Computed values

| Compound | Space group | Theory | net magnetization [μB per atom] |
|---|---|---|---|
| CrFeTeO$_{6}$ | P4$_{2}$nm | r2SCAN+U | 0.22 |
| GdCa$_{2}$NaS$_{4}$ | I4/mmm | r2SCAN meta-GGA | 0.00 |
| Ta$_{5}$Si$_{3}$B | P6$_{3}$/mcm | DFT (PBE) | 0.00 |
| Pt$_{6}$CrGe | I$\bar{4}$2m | DFT (PBE) | 0.39 |
| IrPS | Pca2$_{1}$ | r2SCAN+rVV10 | 0.00 |
| HfCaO$_{3}$ | Cmcm | r2SCANh | 0.00 |
| Cs2PtBr2Cl4 | I4/mmm | DFT (PBE) | 0.00 |
| La5Sn3C | P63/mcm | r2SCAN meta-GGA | 0.10 |